Calculated properties

Formula; System; Functional; Remark; Mean ICOHP of the intact Ge–Ge back bonds before modification, for surface Ge bonded to 1 Br of the added atoms [eV]; Mean ICOHP per intact Ge–Ge back bond in the modified surface, surface Ge carrying 1 added Br [eV]
Ge(111), with one H on each top Ge atom, after replacing 4.8 H per nm² by Br; 1.25 nm² cell; r2SCAN+rVV10; from a provisional projection; -5.29; -5.26